Calculated properties

r²SCAN+rVV10 run on P21/c Hf0.5Zr0.5O2 with 3.12% of the cations replaced by Sc and 3.12% by P, stress-free, one quasi-random Hf15Zr15ScPO64 cell finished: mean Bader charge of P = 3.85 e